Simulation summary

Calculations on InAlS3 (Cmc2_1, No. 36) (300 K) with r2SCAN+rVV10 yield a lattice thermal conductivity within one 100 nm grain (a) of 4.8 W/(m K), a lattice thermal conductivity within one 100 nm grain (b) of 0.56 W/(m K) and a lattice thermal conductivity within one 100 nm grain (c) of 3.4 W/(m K). With r2SCAN+rVV10, we obtain for CsTmS2 (R-3m, No. 166) (600 K) a lattice thermal conductivity within one 100 nm grain (a) of 1.8 W/(m K), a lattice thermal conductivity within one 100 nm grain (b) of 1.8 W/(m K) and a lattice thermal conductivity within one 100 nm grain (c) of 1.0 W/(m K). Calculations on CuHg2GaTe4 (I-42m, No. 121) (300 K) with r2SCAN+rVV10 yield a lattice thermal conductivity within one 100 nm grain (a) of 1.1 W/(m K), a lattice thermal conductivity within one 100 nm grain (b) of 1.1 W/(m K) and a lattice thermal conductivity within one 100 nm grain (c) of 0.65 W/(m K). With r²SCAN, we obtain for Zn2GeF8 (C2/m, No. 12) (300 K) a lattice thermal conductivity within one 100 nm grain (a) of 2.2 W/(m K), a lattice thermal conductivity within one 100 nm grain (b) of 3.2 W/(m K) and a lattice thermal conductivity within one 100 nm grain (c) of 2.4 W/(m K).